Calculated properties

monoclinic Ge5Si2Sn5 (space group Pm, monoclinic), In-for-Ge substitution (In_Ge) (next to 1 Ge and 3 Sn), 1 out of 10 by revTPSS → density of states N(E) averaged over approximately EF ± 0.4 eV 0.160 states/eV per atom
tetragonal AlAs2Ga3P2 (space group P-4m2, tetragonal), Be-for-Al substitution (Be_Al), 1 out of 4 by MACE-MPA-0 (machine-learned potential) → substitution energy 0.72 eV
hexagonal Ge2SiTi3 (space group P63/mmc, hexagonal), Nb-for-Ti substitution (Nb_Ti) (next to 6 Ge), 1 out of 18 by hybrid DFT (HSE06) → density of states N(E) averaged over approximately EF ± 0.4 eV 0.273 states/eV per atom
monoclinic AuGeLa2 (space group P21/m, monoclinic), neutral Au-on-Ge antisite (Au_Ge), 32-atom simulation cell, with respect to the elemental phases by DFT (r2SCAN) → E_form 0.13 eV
tetragonal Au6CuIn2(001) surface (space group P42/mnm, tetragonal), film thickness 6.0 Å by DFT (PBEsol) (remark: doubtful) → density of states N(E) averaged over approximately EF ± 0.2 eV 0.363 states/eV per atom
monoclinic SSe5Sn2Zr (space group Cm, monoclinic), neutral S-on-Sn antisite (S_Sn) (next to 2 S and 4 Se), 27-atom supercell by rVV10 → density of states N(E) averaged over approximately EF ± 0.4 eV 0.232 states/eV per atom
trigonal HfMo3Se2Te6 (space group P3m1, trigonal), Br-for-Te substitution (Br_Te) (site 6 of 6), 1 out of 24 by HSE03 → density of states N(E) averaged over approximately EF ± 0.4 eV 0.169 states/eV per atom
BaH2Cu3V2O10 (space group C2/m), P substituting for O (site 1 of 4), 1 in 20 by DFT (PBEsol) (remark: not the ground state; doubtful: two programs disagree under PBEsol) → density of states N(E) averaged over approximately EF ± 0.4 eV 0.199 states/eV per atom, spin polarization P close to the Fermi level -27.25 %, total spin moment ms of the cell 2.99 μB, largest local spin magnetic moment μ_spin 0.566 μB